First-principles data

formula  symmetry  functional  result
monoclinic Ti$_2$GeWN$_6$  Pc  DFT (r2SCAN)  enthalpy of formation -0.96 eV atom⁻¹
orthorhombic TiLaAs$_2$  Pbcm  PET-OMat, harmonic, on a structure that the potential relaxed and DFT didn't  lowest zone-center optical phonon frequency (MLIP, imaginary shown as negative) 14 1/cm; MLIP highest zone-center phonon frequency without the non-analytical correction 296 1/cm; lowest phonon frequency at cell-doubling wavevectors from a machine-learning potential (negative if imaginary) 7 1/cm; wavenumber of the largest imaginary mode from a machine-learned force field (written as negative, 0 if absent) 0 1/cm; maximum phonon frequency (machine-learning potential) 296 1/cm; average vibrational frequency calculated with a machine-learned force field 149 1/cm